Simulation summary

Formula, Symmetry, Case, Functional, Remark, Result
Zr–O bond cleavage in Zr(OH)₃-OZr(OH)₃ (a cluster model of ZrO₂) by aqueous NH₂OH attacking through its O atom, -, "direct mechanism with no adduct intermediate, 3 additional explicit waters, etchant concentration 1 mol/L", LC-ωPBE-D3(BJ)/SMD//B3LYP-D4, "this method missed its lab check; includes the metal's uptake of water; the metal may hold too few waters; forms with a further bridge, which can be much lower, were left out", "G(reactant complex) − G(separated reactants) at 25 °C -79.6 kJ/mol; Gibbs energy of the transition state relative to the separated reactants (Zr-O forms and Zr-O breaks, 25 °C) -29.4 kJ/mol; Gibbs free energy of the product complex relative to the separated reactants at 25 °C -44.6 kJ/mol"
amorphous gallium-zinc oxide (1:5 Ga:Zn), -, "60 Zn atoms, no defects, quench #2", HSE06 on r2SCAN geometries, such values missed their lab check; a learned potential made the glass, mean absolute ⁶⁷Zn quadrupolar coupling constant C_Q over all sites 23.0 MHz; mean absolute ⁶⁷Zn quadrupolar coupling constant C_Q over the 4 sites coordinated by 3 O atoms 54.4 MHz; mean absolute ⁶⁷Zn quadrupolar coupling constant C_Q over the 50 sites coordinated by 4 O atoms 21.2 MHz; mean absolute ⁶⁷Zn quadrupolar coupling constant C_Q over the 6 sites coordinated by 5 O atoms 17.0 MHz
a-SiO₂ (4.1 Si-CH₃/nm²), -, "O atom (in a molecule with no bond to the surface; bonded to C) of intact adsorbed CF3COOH, adsorbed at an areal density of 0.69/nm²", r2SCAN ΔSCF on r2SCAN+rVV10 geometries, "not checked against measurements; one small patch, and a learned potential made the glass", O 1s CLS vs. C-bonded O in gas-phase CF₃COOH -1.71 eV; initial-state term of ΔEB(O 1s) relative to O attached to C in CF₃COOH gas -0.66 eV; final-state component ΔE_final of the O 1s shift from O bonded to C in CF₃COOH gas -1.05 eV
amorphous In-Zn oxide (In:Zn = 5:1), -, "O atom (bonded to 3 In and 1 Zn at 2.04 to 2.24 Å), defect-free, quenched sample 1", LAK on r2SCAN geometries, such values missed their lab check; a learned potential made the glass, oxygen-17 quadrupolar coupling C_Q -2.62 MHz
"layered hexagonal GaN doped with 25 cat% Gd, held flat", -, "fully relaxed, single Ga₃₆Gd₁₂N₄₈ SQS", PBEsol, not checked against measurements, unit-cell parameter a 3.491 Å; lattice parameter c 4.814 Å
bare TiN(100) slab, -, "reaction RuO4 → RuO3* + O* at a full inhibitor layer of thiophene (bound by thiophene → C4H3S* + ½ H2; 3.9 per nm²), less one molecule per cell,, in-plane cell area 1.78 nm²", rev-vdW-DF2//r2SCAN+rVV10, not checked against measurements; an unconfirmed saddle; its electronic state is in doubt; other bonds change too, "energy of the transition state with respect to the separated reactants -5.01 eV; change in transition-state energy due to the inhibitor (inhibited − uninhibited, most favorable site on each) 0.61 eV"
a-Al₂O₃ (7.2 OH/nm²), -, "reaction BuNH2* → BuNH2 at a full inhibitor layer of butylamine (bound by BuNH2 + OH* → C4H10N* + H2O; 3.6 per nm²), in-plane cell area 1.11 nm²", transition-state theory on ωB97M-V//r2SCAN+rVV10, r2SCAN+rVV10 missed its lab check on layers' densities and losses; no saddle was found; one patch of a glass that a learned potential made; other bonds change too; the loss may only thin the layer; the slab has a lower form, "log10 of the net turnover frequency in s⁻¹ at 150 °C, neglecting competing reactions 3.3; log10 of the net turnover frequency in s⁻¹ at 250 °C, neglecting competing reactions 5.7; log10 of the net turnover frequency in s⁻¹ at 350 °C, neglecting competing reactions 7.4; log10 of the net turnover frequency in s⁻¹ at 450 °C, neglecting competing reactions 8.6"
gaseous GaMe2(SMe)⁺, -, "doublet, cation of: (methanethiolato)dimethylgallium", ωB97X-D3(BJ), -, charge on the Ga atom from Hirshfeld population analysis (HPA) 0.62 e; Hirshfeld fragment charge per coordinated methyl group -0.02 e; Hirshfeld charge on the methanethiolato ligand 0.43 e; Hirshfeld spin population on the Ga atom 0.04; spin population (Hirshfeld) of each Me ligand 0; Hirshfeld spin population on the methanethiolato ligand 0.96
reaction Ir(acac)(CO)2* + O* → Ir(CH3C(O)CC(CH3)O)(CO)2* + OH* on Ir(211), -, acac: acetylacetonate, harmonic transition-state theory on rev-vdW-DF2, this method missed its lab check on barriers, "log10 k_fwd (s⁻¹ per site, unit coverages) at 200 °C -9.1; log10 k_fwd (s⁻¹ per site, unit coverages) at 300 °C -5.3; log10 k_fwd (s⁻¹ per site, unit coverages) at 400 °C -2.6; log10 of the backward rate constant in site⁻¹ s⁻¹ at 300 °C and unit coverages -6.8"
an O vacancy near the interface of amorphous Al2O3 on amorphous SiO2, -, "0.5 Å into the amorphous Al2O3 from interface 2, at a site bonded to 3 Al", HSE06, one site in one model, "total spin magnetisation in charge state +1 1 μB; minimum Al–Al distance across the vacancy (q = +1) 2.97 Å; largest atomic Hirshfeld spin population, on Al, charge state +1 0.53 μB"
F-terminated m-ZrO₂(1̄11) (18.0 F nm⁻²), -, -, r2SCAN ΔSCF on r2SCAN+rVV10 geometries, "its lab check passed, but had no case like this; the surface is metastable, as it has a lower form; its calibration, in a metal, may not carry over", "Zr 3d5/2 core ionization energy at an interior site around 5 Å deep (from the vacuum level, calibrated to one experimental peak) 188.98 eV"
gaseous MoO(OOSi(OSiH3)3)(OH)Br2, -, -, ωB97X-D3(BJ), -, permanent dipole moment 3.69 D
an isolated pair of neutral Sc and Au atoms, -, "lowest electronic state found, positive if the Au end is positive", scalar-relativistic r2SCAN, -, dipole moment at R = 2.2 Å -1.39 D
Al₃Pt₂, "P3̄m1, trigonal", r2SCAN-relaxed structure, LAK + Boltzmann transport with a constant relaxation time, the same calculation in r2SCAN missed its lab check on Hall coefficients for a constant mean free path, "ordinary RH at 295 K (H ∥ a, low-field limit, negative if electron-like) 4.65 ×10⁻¹⁰ m³/C; 295 K low-field ordinary Hall coefficient (B along c, electrons negative, holes positive) 4.93 ×10⁻¹⁰ m³/C; ordinary RH at 295 K (low-field limit, directional average, negative if electron-like) 4.75 ×10⁻¹⁰ m³/C"
amorphous indium-zinc oxide (2:1 In:Zn), -, hydroxyl's O at interstitial H (charge +1), HSE06 ΔSCF on r2SCAN geometries, a learned potential made the glass; some sites include a lasting rearrangement of the glass, "O 1s XPS BE shift variability between sites (1 SD, n = 8) 0.42 eV"
gas-phase reaction SiCl3(CH2CH2CH3) + Si(NH2)(OSiH3)3 → SiCl2(NH2)(CH2CH2CH3) + SiCl(OSiH3)3, -, second reactant: a molecular model of an amino group on oxide; surface modeled: silicon oxynitride, transition-state theory with Eckart tunneling on r2SCAN-D4//ωB97X-D3(BJ), not checked against measurements; another path may be far faster, log10(k∞/cm³ molecule⁻¹ s⁻¹) at 100 °C -26.1; log10(k∞/cm³ molecule⁻¹ s⁻¹) at 200 °C -24.6; log10(k∞/cm³ molecule⁻¹ s⁻¹) at 300 °C -23.5; log10(k∞/cm³ molecule⁻¹ s⁻¹) at 400 °C -22.7
decomposition of adsorbed CH₃NCH₂ to adsorbed CH₃NCH and adsorbed H on silicon-terminated TiSi(210) (indexed with b < c < a), -, -, harmonic transition-state theory on optB88-vdW//rev-vdW-DF2, the same calculation in rev-vdW-DF2 missed its lab check on barriers, log10 k_fwd (s⁻¹) at 200 °C 6.1; log10 k_fwd (s⁻¹) at 300 °C 7.4; log10 k_fwd (s⁻¹) at 400 °C 8.2; log10 of the backward rate constant in site⁻¹ s⁻¹ at 300 °C and unit coverages 8.1; log10 of the probability of reaction per surface impingement from the gas at 300 °C 0.0
amorphous Si3N4, -, "reaction Si-N + H2 → Si-H + H-N of one molecule with one Si-N bond, at one 1.66 Å bond picked for a low transition state and for a low product, with the attacked Si bonded to 4 N, and the leaving N to 2 Si at an angle of 113° to the bond", r2SCAN+rVV10, this method missed its lab check on reaction energies; a learned potential made the glass; the attacked bond doesn't fully break, "ΔG of reaction at 25 °C, 1 bar per gas 0.19 eV; ΔG of reaction at 400 °C, 1 bar per gas 0.68 eV; ΔG of reaction at 900 °C, 1 bar per gas 1.34 eV"
"H(ads) on CoSi₂(111) (Si termination, I precoverage 6.3 nm⁻²)", -, slab cell with a surface area of 1.12 nm², rev-vdW-DF2, the layer rearranges into a lower form than its reference, shortest adsorbate-to-substrate H–Co bond distance 1.55 Å; shortest adsorbate-to-substrate H–Si bond distance 1.81 Å
the aqueous cleavage of the Si-O bond of SiH2(OH)-OSiH3 (a cluster model of hydrogen silsesquioxane) by HF2⁻, -, "3 further explicit waters, etchant at 1 mol/L, associative path", ωB97M-V/SMD//B3LYP-D4, this method missed its lab check, relative electronic energy of the pre-reactive complex (separated reactants set to zero) -39.7 kJ/mol; electronic energy of TS1 (Si–F bond formation) relative to the isolated reactants -21.1 kJ/mol; electronic energy change on forming the intermediate adduct from the isolated reactants -35.9 kJ/mol; ΔE_elec of the product complex vs. separated reactants -67.2 kJ/mol
clean ruthenium (0001) surface, -, "tetrakis(dimethylamido)hafnium adsorbed on a full inhibitor layer of HCOOH (bound by HCOOH → CHO2* + ½ H2; 7.6 per nm²), less one molecule per cell,, in-plane cell area 1.57 nm²", transition-state theory on r2SCAN+rVV10, not checked against measurements; with estimated vibrations, "Arrhenius activation energy of molecular desorption at 250 °C 0.84 eV; lg(A/s⁻¹) for desorption of the undissociated molecule, T = 250 °C 19.1; base-10 logarithm of the rate constant for desorption of the intact molecule in s⁻¹ at 150 °C 9.0; base-10 logarithm of the rate constant for desorption of the intact molecule in s⁻¹ at 250 °C 11.0; base-10 logarithm of the rate constant for desorption of the intact molecule in s⁻¹ at 350 °C 12.3"
PF₂* → PF* + F* on Co/Si-terminated CoSi(100), -, -, optB88-vdW//rev-vdW-DF2, the same calculation in rev-vdW-DF2 missed its lab check, "ETS − EIS, with the adsorbed reactant as initial state 0.33 eV"
clean a-HfO₂, -, "reaction Hf* + WF6(g) → [1 W in Hf's place, with 2 F adsorbed]* + HfF4(g) at a top Hf atom (originally bonded to 5 O), 1.19 nm² slab cell", HSE06-D3(BJ)//r2SCAN+rVV10, not checked against measurements; one patch of a glass that a learned potential made, energy change of the conversion reaction -3.08 eV
gas-phase dissociative electron attachment e⁻ + Al(OMe) → Al + OCH3⁻, -, -, ωB97M-V//ωB97X-D3(BJ), not checked against measurements, thermochemical reaction threshold ΔE(0 K) 3.61 eV